First-principles data

1. Ni [Fm-3m]: PW91 magnetization M 0.62 Bohr magnetons per atom [experimental value: saturation moment per atom 0.61 μB (fcc, 298 K)]
2. Sn3V3P8 [P-6], at 1 GPa: DFT-PBEsol magnetization M 0.09 Bohr magnetons per atom
3. bcc iron: DFT-PBE magnetization M 2.19 Bohr magnetons per atom [experimental value: saturation moment per atom 2.22 μB (from saturation magnetisation)]
4. MnI2, sheet, +2% uniaxial strain along a shortest lattice vector: DFT-HSE06 magnetization M 0.00 Bohr magnetons per atom
5. dicalcium ruthenate [No. 64], ε_[010] = -0.75%, uniaxial: DFT-PBEsol magnetization M 0.16 Bohr magnetons per atom
6. MnOTe [No. 44], (001) biaxial strain, ε = -2%: DFT-PBE magnetization M 0.00 Bohr magnetons per atom
7. YVSe4 [No. 187], lattice parameters set to BiVSe4 values: optB88-vdW magnetization M 0.16 Bohr magnetons per atom
8. FeCo3 [Pmm2], -3% biaxial strain in the (010) plane: DFT-PBE magnetization M 1.82 Bohr magnetons per atom
9. Ba2LaRuSe6 [R-3], at 1.5 GPa: DFT-PBEsol magnetization M 0.27 Bohr magnetons per atom
10. KLaCrO4 [No. 107]: DFT-PBEsol magnetization M 0.29 Bohr magnetons per atom
11. LaMnZn2 [No. 123], (001) biaxial strain, ε = -0.75%: DFT-PBE magnetization M 0.82 Bohr magnetons per atom
12. MnMoGe2 [No. 4]: DFT (LDA) magnetization M 0.56 Bohr magnetons per atom